Computed values

CrP2Se6 (R3) by r²SCAN+rVV10 → ΔEf -0.28 eV per atom
Ti3MnB4 (titanium manganese boride) (Pmmm) by r²SCAN → shear modulus μ 183 GPa, Young modulus 430 GPa